{"formula": "P", "sg": "Cmce, no. 64", "case": "black-P-type (axes a < c < b), uniaxial tensile stress along [100]", "xc": "r2SCAN+rVV10", "remark": "past the first instability in r2SCAN+rVV10", "lowest vibrational frequency of a small supercell strained 22.5% in tension (rigid translations removed, imaginary shown as negative) [THz]": -3.59}
{"formula": "ZrN", "sg": "Fm-3m", "case": "in biaxial tension in (111), equal strains in the plane, free along its normal", "xc": "r²SCAN", "lowest vibrational frequency of a small supercell biaxially strained by 10% (rigid translations removed, imaginary shown as negative) [THz]": 1.27}
{"formula": "GeTe", "sg": "R3m, no. 160", "case": "polar rhombohedral structure, [101̄1] uniaxial tension, remaining stresses fully relaxed", "xc": "r²SCAN", "lowest vibrational frequency of a small supercell strained 12.5% in tension (rigid translations removed, imaginary shown as negative) [THz]": 0.83}
{"formula": "WSe₂", "sg": "P6₃/mmc, no. 194", "case": "2H structure, (0001)[21̄1̄0] shear strain applied, other strain components free to relax", "xc": "r2SCAN+rVV10", "lowest phonon frequency at 6.1% shear strain (small-supercell wavevectors, translational modes excluded, negative if imaginary) [THz]": 0.40}